First-principles data

* gas-phase reaction Zr(MeCp)2Me(OMe) → Zr(MeCp)2HMe + HCHO: r2SCAN-D4//PBE0-D3(BJ) (remark: not checked against measurements) ΔH_rxn at 298 K 244.6 kJ mol⁻¹
* the gas-phase reaction CH2CHCHCHCCH → CH2CCHCHCCH + H: ωB97M(2)//PBE0-D3(BJ) Δ_rH(298 K) 404.8 kJ mol⁻¹
* the gas-phase reaction HfEt(OMe)3 → HfH(OMe)3 + C2H4: CCSD(T)//PBE0-D3(BJ) (remark: not checked against measurements) ΔH_rxn at 298 K 112.9 kJ mol⁻¹
* Si(CH3)4 + HCl → SiCl(CH3)3 + CH4 (gas-phase protonolysis): PBE0-D3(BJ)//ωB97X-D3(BJ) Δ_rH(298 K) -113.4 kJ mol⁻¹